First-principles data

a-Si3N4 slab terminated by NH2 (4.3 nm⁻²) and NH (4.3 nm⁻²), bis(N,N'-diisopropylacetamidinato)manganese adsorbed, 2.33 nm² of surface per supercell / HSE06-D3(BJ)//r²SCAN+rVV10 (remark: not checked against measurements; one patch of a glass that a learned potential made; the adsorbed molecule has a nearly broken bond; the slab has a lower form) / molecular adsorption energy (negative if bound) -1.52 eV
bare W(110), MoCl5 adsorbed on a full inhibitor layer of (dimethylamino)dimethyl(3,3,3-trifluoropropyl)silane (bound by SiMe2(C2H4CF3)(NMe2) → SiC6H13NF3* + CH3*; 1.3 per nm²), less one molecule per cell,, 1.48 nm² cell / optB88-vdW//r²SCAN+rVV10 (remark: not checked against measurements) / molecular adsorption energy (negative if bound) -5.77 eV
bare TiN(100) surface, tricarbonyl(trimethylenemethane)ruthenium adsorbed on a full inhibitor layer of butanoic acid (bound by nPrCOOH → C4H7O2* + ½ H2; 5.6 per nm²), less one molecule per cell,, 1.78 nm² of surface per supercell / r²SCAN+rVV10 (remark: not checked against measurements; its electronic state is in doubt) / molecular adsorption energy (negative if bound) -0.39 eV
amorphous HfO2 with 6.7 OH/nm², trimethylgallium adsorbed on a full inhibitor layer of (dimethylamino)trimethylsilane (bound by SiMe3(NMe2) + H* → SiC3H9* + C2H7N; 2.5 per nm²), 1.19 nm² of surface per supercell / HSE06-D3(BJ)//r²SCAN+rVV10 (remark: not checked against measurements; one patch of a glass that a learned potential made) / molecular adsorption energy (negative if bound) -0.86 eV
amorphous SiO2 with 4.1 OH/nm², tricarbonyl(trimethylenemethane)ruthenium adsorbed on a full inhibitor layer of (dimethylamino)dimethyl(3,3,3-trifluoropropyl)silane (bound by SiMe2(C2H4CF3)(NMe2) + H* → SiC5H10F3* + C2H7N; 2.1 per nm²), less one molecule per cell,, 1.45 nm² of surface per supercell / HSE06-D3(BJ)//r²SCAN+rVV10 (remark: not checked against measurements; one patch of a glass that a learned potential made; the slab has a lower form) / molecular adsorption energy (negative if bound) -0.75 eV
Si(100)-(2×1), with one NH2 and one H on each dimer, and every NH2 on the same side of the row, HfCl4 adsorbed on a full inhibitor layer of butanethiol (bound by BuSH + NH2* → C4H9S* + NH3; 3.4 per nm²), less one molecule per cell,, 1.18 nm² cell / ωB97M-V//r²SCAN+rVV10 (remark: not checked against measurements) / molecular adsorption energy (negative if bound) -1.64 eV
Ru(0001) (clean surface), HfCl4 adsorbed on a full inhibitor layer of imidazole (bound by imidazole → C3H3N2* + ½ H2; 4.4 per nm²), less one molecule per cell,, 1.57 nm² of surface per supercell / optB88-vdW//r²SCAN+rVV10 (remark: not checked against measurements) / molecular adsorption energy (negative if bound) -2.51 eV
Cu(111) (clean surface), tricarbonyl(1,3-cyclohexadiene)ruthenium adsorbed on a full inhibitor layer of acetylacetone (enol) (bound by Hacac → C5H7O2* + ½ H2; 2.7 per nm²), 1.48 nm² of surface per supercell / r²SCAN+rVV10 (remark: not checked against measurements; the inhibitors move aside, over an unknown barrier) / molecular adsorption energy (negative if bound) -0.35 eV